Simulation summary

a Si dangling bond (backed by three Si) near the interface of Al2O3 on Si(001), 0.5 Å into the Si from interface 2, the lower (001) face of Si against Al2O3, total charge 0, reaction: among the atoms of Si• + HCl, a step that breaks O-H; RPBE (remark: one path at one site in one model; the path dips below its end; not checked against measurements); final-state energy, E_FS, with the bare neutral dangling bond and HCl in the gas phase as the energy zero: 1.17 eV